When AgCd₂GaS₄ (I4̄2m, No. 121) is calculated with GGA-PBEsol, the directional harmonic mean hole mass ⟨1/m_h*⟩⁻¹ is 0.382 m_e, the Voigt–Reuss–Hill shear modulus is 19.41 GPa, the modulus of elasticity (Hill average) is 53.05 GPa, the elastic stiffness coefficient c11 is 82.78 GPa and the elastic stiffness coefficient c12 is 59.42 GPa.
We ran TASK on CsNaMg₂P₂ (P4mm, No. 99) and found that its m_e* is 0.50 m_e.
We ran AM05 on Cs₂AuAs (Cmcm, No. 63) (-0.75% biaxial strain in the (001) plane) and found that its V/N is 36.5 Å^3/atom.
We ran r²SCAN on KCuO (I4/mmm, No. 139) (+1.5% biaxial strain in the (001) plane) and found that its minimum optical phonon frequency ω_min at the Γ point (imaginary modes negative) is 63.23 cm⁻¹.
We ran r²SCAN on InGa2Si (Pmmm) (on the lattice of InGa2Al) and found that its average nearest-neighbor distance is 2.805 Å and its average distance from the Si site to its 12 nearest neighbors is 2.838 Å.
When In₂AlGaSe₄ (C2, No. 5) is calculated with vdW-DF2 (remark: without LO-TO splitting), the maximum zone-center phonon frequency (no LO-TO splitting) is 342 cm⁻¹.
When B2 TiRu is calculated with GGA-PBEsol (remark: without LO-TO splitting), the maximum zone-center phonon frequency (no LO-TO splitting) is 231 cm⁻¹.
We ran r²SCAN on Pt2CuB (Imma) and found that its V/N is 12.8 Å^3/atom.
When In₂Ga₂SSe₃ (R3m, No. 160) is calculated with r2SCAN+D3(BJ), the V/N is 26.1 Å^3/atom.
When Cs₃RbSe₂ (P4̄m2, No. 115) is calculated with LDA, the Debye temperature from elastic constants is 98.35 K.
We ran r2SCAN+SOC on MoPtAl₂ (P4/mmm, No. 123) and found that its calculated energy gap is 0.00 eV.
When CaZn₅S₄Te₂ (P3m1, No. 156) is calculated with r²SCAN, the m_e* is 0.20 m_e.
We ran r²SCAN on Ga₄P₂AsSb (P4̄m2, No. 115) and found that its B_0 is 73 GPa.
We ran r²SCAN on Y2In3Ga3As8 (P3m1) and found that its V/N is 27.5 Å^3/atom.
We ran r²SCAN on HgAlSBr (P3m1, No. 156) and found that its V/N is 28.2 Å^3/atom.
We ran HSE06 on Zr₄GaGeC₂ (P6̄m2, No. 187) and found that its V/N is 16.6 Å^3/atom.